{"compound": "InGaSTe", "space_group": "R3m", "system": "two-dimensional structure, layer number N = 1", "method": "HISS", "remark": "doubtful", "CBM depth below vacuum [eV]": 4.06}
{"compound": "V3PdCu", "space_group": "I4mm", "system": "neutral Cu monovacancy (v(Cu)), 25-atom supercell", "method": "PBEsol", "N(E) within ~0.4 eV of E_F [states/eV per atom]": 0.936}
{"compound": "YPt5Pd2", "space_group": "Pbam", "system": "Cu substituting for Pd, 1 in 8", "method": "r²SCAN+SOC", "N(E) within ~0.4 eV of E_F [states/eV per atom]": 0.880}
{"compound": "Ac4Cu4O4Se3S", "space_group": "I4mm", "method": "PBEsol", "enthalpy of formation [eV per atom]": -2.05}
{"compound": "CrTi2ZrN4", "space_group": "P4/mmm", "system": "neutral Zr monovacancy (V(Zr)), 32-atom supercell", "method": "PBEsol+DMFT", "maximum long-time d-shell magnetic moment in the paramagnetic phase [μ_B]": 2.991, "largest equal-time local magnetic moment of any d shell [μ_B]": 3.280}
{"compound": "ScFe4Ga", "space_group": "F-43m", "method": "BEEF-vdW", "N(E) within ~0.4 eV of E_F [states/eV per atom]": 0.901, "DOS spin polarization near E_F [%]": -26.46, "largest local spin magnetic moment μ_spin [μ_B]": 1.927}
{"compound": "Mn2Co8Al5In", "space_group": "P2/m", "method": "HISS", "calculated E_g [eV]": 0.00}
{"compound": "Au9Ag2Sn", "space_group": "P4/mmm", "system": "neutral Ag-on-Au antisite defect (Ag(Au)) (site 3 of 4), pure-element reservoirs, 24-atom supercell", "method": "HSE06", "remark": "doubtful: it includes the strain energy of another functional's geometry", "energy of formation [eV]": -0.08}
{"compound": "WReS4", "space_group": "Pmmn", "system": "sheet, 3 layers", "method": "r²SCAN+rVV10", "N(E) within ~0.2 eV of E_F [states/eV per atom]": 0.452}
{"compound": "CdZn5S5Se", "space_group": "Cm", "system": "substitutional P impurity at the S site (P(S)) (site 1 of 5), sublattice concentration 1/15", "method": "LDA", "calculated widest band gap in the vicinity of the Fermi level [eV]": 1.210, "calculated energy separation between the highest filled and lowest empty states [eV]": 0.000}
{"compound": "Mg4RhAu2Ag(11-20) slab", "space_group": "R-3m", "system": "film 9.1 angstroms in thickness", "method": "r2SCAN", "work function φ [eV]": 4.08}
{"compound": "HfZr2Ti2N5", "space_group": "Immm", "system": "neutral Zr vacancy, 50-atom cell, from the pure elements", "method": "r²SCAN+rVV10", "energy of formation [eV]": 2.86}
{"compound": "K2VFCl4", "space_group": "P4/mmm", "system": "neutral K monovacancy (v(K)), 32-atom supercell", "method": "SOGGA", "N(E) within ~0.4 eV of E_F [states/eV per atom]": 0.466, "DOS spin polarization near E_F [%]": 100, "net μ_spin per cell [μ_B]": 7.003, "largest local spin magnetic moment μ_spin [μ_B]": 1.621}
{"compound": "MnIr2Co", "space_group": "P4/mmm", "system": "neutral Co vacancy, 32-atom cell", "method": "r²SCAN+rVV10", "N(E) within ~0.4 eV of E_F [states/eV per atom]": 0.994, "DOS spin polarization near E_F [%]": 8.49, "net μ_spin per cell [μ_B]": 40.84, "largest local spin magnetic moment μ_spin [μ_B]": 3.391}
{"compound": "Sr2CaInN", "space_group": "P4/mmm", "system": "substitutional Ba impurity at the Sr site (Ba(Sr)), sublattice concentration 1/12", "method": "r2SCAN", "N(E) within ~0.4 eV of E_F [states/eV per atom]": 0.806}
{"compound": "SrLa7(010) slab", "space_group": "Immm", "system": "film 11.4 angstroms in thickness", "method": "r2SCAN", "calculated E_g [eV]": 0.00}
{"compound": "Cs5Hg19", "space_group": "I4/m", "system": "substitutional Al impurity at the Hg site (Al(Hg)) (4-fold site), sublattice concentration 1/19", "method": "r²SCAN+SOC", "N(E) within ~0.4 eV of E_F [states/eV per atom]": 0.444}
{"compound": "GaAl5P6", "space_group": "R3", "system": "neutral P monovacancy (V(P)) (site 2 of 4), pure-element reservoirs, 48-atom supercell", "method": "r2SCAN", "energy of formation [eV]": 4.76}
{"compound": "NbZnGa(100) slab", "space_group": "P4/nmm", "system": "film 5.5 angstroms in thickness", "method": "r2SCAN", "calculated E_g [eV]": 0.00}
{"compound": "Ti3Ir2NiIn2Al", "space_group": "Amm2", "system": "(010) surface, 6.3 Å film", "method": "HSE06", "remark": "doubtful: it includes the strain energy of another functional's geometry", "surface energy per unit area [J m⁻²]": 2.05}
{"compound": "Sc3Mn2IrSn3", "space_group": "Amm2", "method": "r2SCAN", "cell volume per atom [Å³ per atom]": 20.2}
{"compound": "HfSnPtSe6", "system": "substitutional Sb impurity at the Sn site (Sb(Sn)) in a sheet, sublattice concentration 1/4", "method": "PBEsol", "remark": "doubtful", "net μ_spin per cell [μ_B]": 0.499, "largest local spin magnetic moment μ_spin [μ_B]": 0.050}
{"compound": "CrMnRh6", "space_group": "P4/mmm", "system": "substitutional Mg impurity at the Mn site (Mg(Mn)), sublattice concentration 1/4", "method": "PBEsol+DMFT", "maximum long-time d-shell magnetic moment in the paramagnetic phase [μ_B]": 3.450, "largest equal-time local magnetic moment of any d shell [μ_B]": 3.663}
{"compound": "CaZnPtGe2", "space_group": "I-4m2", "method": "r2SCAN", "N(E) within ~0.2 eV of E_F [states/eV per atom]": 0.314}